We ran r2SCAN+rVV10 on the (0001) surface of Be$_{2}$(NH$_{3}$)B$_{2}$N$_{2}$F$_{4}$ [P3, #143] (remark: may be polar) and found that its surface energy per unit area is 0.32 J/m^2.
When the (100) surface of KNbO$_{2}$F$_{2}$ [Pbcm, #57] is calculated with DFT (r2SCAN), the surface energy per unit area is 0.38 J/m^2.
We ran DFT (r2SCAN) on the (110) surface of Cs$_{3}$Na$_{2}$TlV$_{2}$O$_{8}$ [Pm, #6] and found that its surface energy per unit area is 0.31 J/m^2.
We ran DFT (r2SCAN) on the (011) surface of Mo$_{2}$Ir$_{3}$B$_{5}$ [Imm2, #44] and found that its surface energy per unit area is 3.23 J/m^2.
We ran DFT (r2SCAN) on the (311) surface of HfPtZn$_{2}$ [Fm$\bar{3}$m, #225] and found that its surface energy per unit area is 1.28 J/m^2.
We ran DFT (r2SCAN) on the (001) surface of CaAlTiN$_{3}$ [P2$_{1}$, #4] and found that its surface energy per unit area is 1.41 J/m^2.
When the (001) surface of Cd$_{2}$TeS [P$\bar{4}$m2, #115] is calculated with DFT (r2SCAN), the surface energy per unit area is 0.44 J/m^2.
We ran DFT (r2SCAN) on the (11$\bar{2}$0) surface of Er$_{3}$Ru$_{4}$Al$_{12}$ [P6$_{3}$/mmc, #194] and found that its surface energy per unit area is 1.74 J/m^2.